Calculated properties

* Pd2HgZn (P4/mmm): DFT (r2SCAN) crystal density 12.65 g/cm³, cohesive energy 2.95 eV per atom, DOS at EF 0.217 per eV per atom
* Li2InSb (Fm-3m): DFT (r2SCAN) crystal density 4.95 g/cm³, formation energy ΔEcp relative to the most competing phases 95 meV per atom, cohesive energy 2.47 eV per atom, DOS at EF 0.02 per eV per atom